Computed values

With DFT-r2SCAN, we obtain for ordered InP0.5As0.5 (Pca21, No. 29) a lattice constant a of 7.347 Å, a lattice constant b of 7.355 Å and a lattice constant c of 7.339 Å. Calculations on Hf2WAlGa2 (C2/m, No. 12) with DFT-r2SCAN yield a formation energy of -0.39 eV per atom. With DFT-r2SCAN, we obtain for a neutral Zn self-interstitial in ordered Hg0.5Zn0.5Te (P1, No. 1) (24 atoms/cell) a computed gap between filled and empty levels of 0.061 eV. With PBEsol+D3(BJ), we obtain for the (001) surface of SrSeO3 (P21/m) (12.5 Å film) a computed smallest direct gap of 3.785 eV. With PBEsol+D3(BJ)-ATM+SOC, we obtain for a (11-20) slab of InAl2NAs2 (about 8 Å thick, orientation given in the ordered crystal's axes, with phosphorus in place of the outermost arsenic) an ionization energy of 5.40 eV. With DFT-HSE06, we obtain for Tl2SnTe5 (Fmmm, No. 69) a computed widest gap near the Fermi level of 0.449 eV and a computed gap between filled and empty levels of 0.449 eV. In the lab, Tl2SnTe5 (phase not stated) shows a band gap of 0.25 eV (Seebeck curve shape). With MS1, we obtain for substitutional Fe on the Ni site in IrRhNi2Al4 (P4/mmm, No. 123) (on 1 of 8 sublattice sites) a density of states within about 0.4 eV of the Fermi level of 0.365 states/eV per atom, a spin polarisation near the Fermi level of 4.56 %, a net spin moment of the cell of 1.022 μB and a largest spin moment on one atom of 0.957 μB. With HISS, we obtain for SrPdF5 (C2/c, No. 15) (remark: doubtful: a missing or small moment may come from starting with too little spin, or none) a computed widest gap near the Fermi level of 1.700 eV and a computed gap between filled and empty levels of 0.000 eV. Calculations on W substituting for Ge in α-quartz GeO2 (P3121) (1 in 9) with DFT-PBEsol (remark: doubtful) yield a substitution energy of 1.88 eV. With DFT-r2SCAN, we obtain for a neutral Zn vacancy (site 2 of 8) in Zn2SeTe (R3m) (48-atom cell, from the pure elements) a formation energy of 3.15 eV. Calculations on the (10-10) surface of ScGaN2 (R-3m) (4.5 Å film) with sX-LDA yield a computed smallest direct gap of 0.488 eV. With DFT-r2SCAN, we obtain for Cs8Al8AsTe15 (P1, No. 1) a largest spin moment on one atom of 0.403 μB. Calculations on substitutional Rh on the Nb site in potassium niobium oxide (Pm, No. 6) (on 1 of 6 sublattice sites) with DFT-PBEsol yield a net spin moment of the cell of 2 μB and a largest spin moment on one atom of 0.789 μB. With DFT-r2SCAN, we obtain for substitutional Al on the Ga site in H3GaNF3 (C2, No. 5) (on 1 of 6 sublattice sites) a substitution energy of -3.51 eV. With DFT-PBEsol, we obtain for Ta substituting for Ga in α-Ga2O3 (R-3c) (1 in 16) (remark: doubtful: the moment doesn't fit the electron count, so bands are partly filled on this k-mesh) a net spin moment of the cell of 0.659 μB and a largest spin moment on one atom of 0.292 μB. Calculations on the LiRuO3 (001) surface (P21/m, No. 11) (t_film = 7.1 Å) with mBEEF yield a computed band gap of 0.00 eV. Calculations on the ordered GaP0.6Sb0.4 (100) surface (Imm2, No. 44) (t_film = 8.1 Å) with MS-B86bl yield an electron affinity of 3.84 eV. With DFT-PBEsol, we obtain for the ordered InP0.25As0.75 (10-10) surface (R-3m, No. 166) (t_film = 5.7 Å) a surface energy of 0.52 J/m². Calculations on the YSc2Pd4Zn (11-20) surface (R-3m, No. 166) (t_film = 4.6 Å) with DFT-PBEsol yield a work function of 3.47 eV. Calculations on a neutral Mg vacancy (site 3 of 3) in ordered MgIn0.8Ga0.2 (P4/mmm, No. 123) (40 atoms/cell) with DFT (LDA) yield a density of states within about 0.4 eV of the Fermi level of 0.387 states/eV per atom. Calculations on Zn3Al3As2PS3 (Cm, No. 8) with DFT-PBEsol yield a mean distance from As to its 4 nearest neighbours of 2.410 Å and a mean distance from P to its 4 nearest neighbours of 2.337 Å. Calculations on a 2D sheet of ZnSbI (Cmcm, No. 63) (2-layer stack) with HSE06+D3 yield an electron affinity of 3.93 eV. With r2SCAN+D3(BJ)-ATM, we obtain for substitutional Sr on the Nb site in niobium subcarbide (P-3m1, No. 164) (on 1 of 18 sublattice sites) a substitution energy of 4.62 eV. Calculations on ordered W0.25Mo0.75Se1.5Te0.5 (Pm, No. 6) with rVV10 yield a computed widest gap near the Fermi level of 0.739 eV and a computed gap between filled and empty levels of 0.739 eV.